Calculated properties

formula & space group & theory & heat of formation [eV per atom] \\
\hline
Cu4TiTe4 & I-42m & r²SCAN & -0.36 \\
LaPa$_2$O$_6$ & Immm & HSE06 & -3.79 \\
CrTiN2 & R-3m & r2SCAN+rVV10 & -1.45 \\
Ca$_3$Cu$_2$Pb$_2$P$_4$ & P$\bar{3}$m1 & vdW-DF3-opt2 & -0.75 \\
Ca$_8$Mn$_{15}$GeSb$_{16}$ & Cm & r2SCAN+rVV10 & -0.58 \\
CaLaFeSnO6 & Pc & r²SCAN & -2.61 \\
ordered Hg$_{0.75}$Zn$_{0.25}$Te & I$\bar{4}$2m & HSE06+D3 & -0.28 \\
Ni$_3$Pt$_4$Al & I4/mmm & r²SCAN & -0.42 \\
Cd$_8$ZnBe$_7$O$_{16}$ & I$\bar{4}$ & r2SCANh & -1.92 \\
SrCa$_3$Mg$_4$Si$_8$O$_{24}$ & P2 & r²SCAN & -3.19 \\
Hf$_5$Sn$_2$ & R$\bar{3}$m & r²SCAN & -0.20 \\
Sr$_{26}$ScO$_{27}$ & Fm$\bar{3}$m & r2SCAN0 & -2.94 \\
YZn$_2$FeTi$_2$(PO$_4$)$_6$ & R3 & r2SCAN+U & -2.62 \\
BSe & R-3m & HSE06+D3 & -0.24 \\
SrIn2As2 & P63/mmc & HSE06 & -0.73 \\
Gd$_2$AgAl$_3$ & Pmm2 & r²SCAN & -0.47 \\
BaZr$_4$S$_8$ & R$\bar{3}$m & r2SCAN+rVV10 & -1.96 \\
PtIn16Ga15Sb32 & I-4m2 & r2SCAN+rVV10 & -0.17 \\
MnIrO$_4$ & I4$_1$md & r²SCAN & -1.46 \\
InAl7Ta16O48 & Fmmm & r²SCAN & -3.01 \\
ZrCuSi$_2$ & P4/nmm & r²SCAN & -0.54 \\
NiPd$_5$ & P4/mmm & r²SCAN & -0.01 \\
Bi$_7$TiSb$_{24}$Se$_{48}$ & Cm & r2SCAN+rVV10 & -0.32 \\
Sc2SnO5 & C2/c & HSE06 & -2.94 \\
La$_2$MoO$_6$ & I4$_1$/acd & r²SCAN & -3.18 \\
Mg$_{32}$CrPt$_{16}$Sn$_{15}$ & Fmm2 & r²SCAN & -0.58 \\
BaBi2O4 & C2/m & HSEsol & -1.72 \\
chalcopyrite silver aluminium selenide & - & r²SCAN & -0.74 \\
Y$_{36}$WMo$_5$O$_{72}$ & P$\bar{1}$ & r²SCAN & -3.57 \\
silicon tetrafluoride & I$\bar{4}$3m & r2SCAN+rVV10 & -3.40 \\
K$_2$AuI & I4$_1$/amd & r2SCAN+rVV10 & -0.90 \\
PdV$_2$O$_6$ & C2/c & r²SCAN & -2.05 \\